DFT results

* HgNa2S2 [I4/mmm]: BEEF-vdW calculated band gap 1.5 eV
* ZnZr3N [Pm-3m]: DFT-r2SCAN volume 17 Å³ per atom
* KLiRbIrH6 [F-43m]: DFT-r2SCAN electron effective mass 0.49 electron masses
* PdAs2 [C2/c]: TASK electron effective mass 0.15 electron masses